Calculated properties

* BaGaAlO4 (P21): r2SCAN net magnetization 0.00 μB per atom
* BiInLaSb (P21/m, monoclinic): r2SCAN+rVV10 modulus of rigidity 32 GPa, Young's modulus E 81 GPa
* AlMgLiNaBTe5 (C2221, orthorhombic): B3LYP (remark: without LO-TO splitting) highest Γ-point phonon frequency 509 cm^-1
* Ca2Sc6S9 (P-31m): r2SCAN+rVV10 width of the transparency window above the lowest plasmon 0.00 eV, bandwidth of hyperbolic dispersion 0.69 eV, C* value in CIELAB colour space 28, CIELAB lightness 43, a* value 28, CIELAB b* -4
* In4AgRh3 (P4/mmm, tetragonal): r2SCAN density 10.51 g cm⁻³, energy above the convex hull of competing phases 67 meV/atom, cohesive energy 3.95 eV per atom, electronic density of states at the Fermi level N(EF) 0.43 per eV per atom
* V3Bi2Cs3O12 (10-17) (R3c, rhombohedral): r2SCAN (remark: perhaps lowered by a distortion) specific surface energy 0.18 J/m²
* ZnAl3As3S (Pmn21), (120) surface: r2SCAN specific surface energy 0.55 J/m²
* PtRh3Y4SbTe3 (11-20) (R3m, rhombohedral): r2SCAN+rVV10 specific surface energy 1.48 J/m²
* NbMo6N4 (C2/m): a learned potential, on a structure that the potential relaxed and DFT didn't volume after relaxation with a machine-learning interatomic potential instead of DFT 11.65 A^3/atom, MLIP formation energy (MLIP-relaxed structure, no DFT relaxation) -0.422 eV per atom, ΔE_MLIP vs. competing phases (MLIP-relaxed, not DFT-relaxed) 60 meV/atom
* ordered Hg0.5Cd0.5In2Se4 (F-43m, cubic): r2SCAN+rVV10 V/N 26.4 A^3/atom
* Ra2ZrSi2O8 (P4bm): HSE06 calculated band gap 5.92 eV
* GaFe4Ti2As (P4/mmm, tetragonal): r2SCAN modulus of rigidity 140 GPa, Young's modulus E 348 GPa
* Na4Li2Fe3(PO4)4 (P-1): HSE06, on the structure from r2SCAN+U, of the electrons alone, at long wavelengths refractive index n 1.652, linear birefringence 0.021
* SnIn2ZnN4 (Pmn21, orthorhombic): r2SCAN+rVV10 V/N 14.4 A^3/atom
* MgSi8C8 (P-6m2, hexagonal), temperature: 300: r2SCAN isotropic average of the lattice thermal conductivity tensor at room temperature without isotopic disorder (phonon Boltzmann equation, r2SCAN meta-GGA) 108.67 W/(m·K), proportion of heat-carrying phonon scattering due to four-phonon interactions in an r2SCAN BTE calculation at room temperature 4.9 %, phonon mean free path at 50% cumulative lattice thermal conductivity at room temperature (BTE, r2SCAN) 87.5 nm
* SrY2H4O2 (I4/mmm): HSE06 calculated minimum direct band gap 3.08 eV